Simulation summary

TiCoZn (Cmcm) (on the lattice of ZrCoZn) was studied in PBEsol (remark: without LO-TO splitting), where its highest optical phonon frequency at Γ equals 250 1/cm.
Within PET-OMat-S (machine-learned potential), ZrAl3-type InPd3 (I4/mmm, No. 139) (-1% uniaxial strain along [001]) is found to have a softest optical mode frequency at q = 0 (negative if unstable) of 97.30 1/cm.
Within WC, orthorhombic MoYN3 (Ama2, No. 40) (remark: doubtful: it includes the strain energy of another functional's geometry) is found to have a formation energy per atom of -1.0 eV per atom.
tetragonal In3AuBa (I4mm, No. 107) (-2% biaxial strain in the (110) plane) was studied in r2SCAN (remark: without LO-TO splitting), where its highest optical phonon frequency at Γ equals 154 1/cm.
Within HSE06+BSE, rutile TiO2 (+5.4% shear strain between [110] and [001]) is found to have an index of refraction n at a wavelength of 589 nm accounting for electron-hole attraction of 2.733. Measurements on unstrained TiO2 (rutile, P42/mnm) find a refractive index of 2.58 (single crystal, at 633 nm).
Within r2SCAN, In2TlAl2Sb5 (Imm2) (remark: without LO-TO splitting) is found to have a highest optical phonon frequency at Γ of 308 1/cm.
Within r2SCAN, hexagonal Al3Ni2CoZr3 (P-62m, No. 189) is found to have a formation energy per atom of -0.6 eV per atom.
tetragonal InB4PSb4 (I-4, No. 82) was studied in PBEsol, where its bulk modulus B equals 94 GPa.
Within r2SCAN, cubic Zn4TiZr (F-43m, No. 216) (+0.75% biaxial strain in the (001) plane) is found to have a softest optical mode frequency at q = 0 (negative if unstable) of 108.4 1/cm.
Within PBEsol+DMFT, cubic AlRuSr2O6 (Fm-3m, No. 225) (+0.5% biaxial strain in the (001) plane) (remark: not the ground state) is found to have a calculated energy gap of 0.7 eV.
tetragonal NiAlP (P4/nmm, No. 129) was studied in HSE06, where its volume equals 13 Å³ per atom.
Within PBEsol, monoclinic HgPbSrO2ICl (Cm, No. 8) (remark: doubtful) is found to have a hole conductivity effective mass (directional harmonic mean) of 0.883 m₀.
Within PBEsol, Ge2BiSbSe5 (Cm) is found to have a softest optical mode frequency at q = 0 (negative if unstable) of -37.82 1/cm.
Within PBEsol, paramontroseite VO2 (+1.8% shear strain between [001] and [100]) is found to have a density of states within about 0.4 eV of the Fermi energy of 0.512 states/eV per atom, a near-E_F spin polarization of 85.83 %, a largest single-site spin moment (m_max) of 0.840 μ_B, a strain energy of 0.518 meV/atom and a shearing stress of 0.885 GPa.
Within rVV10, monoclinic Hf2GeS4Se2 (Cm, No. 8) (-1% uniaxial strain along [010]) is found to have a volume of 24 Å³ per atom.
tetragonal Al6Cu2Rh3Pt (I4mm, No. 107) was studied in PBEsol, where its transverse acoustic velocity v_T in polycrystalline form equals 2.944 km s⁻¹ and its elastic Debye temperature θ_D equals 415.0 K.